- one I atom filling a single Ti vacancy 3.1 Å beneath the Si/Ti-terminated (210) facet of TiSi, axes b < c < a, I relaxes off the site: rev-vdW-DF2 (remark: metastable, as a structure with a displaced host atom lies lower) height of I above the clean surface's top atoms -2.35 Å, displacement of I from the lattice site 0.88 Å, distance from I to the nearest Ti 2.61 Å, distance from I to the nearest Si 2.66 Å, Bader charge of I -0.53 e, largest displacement of a host atom 1.05 Å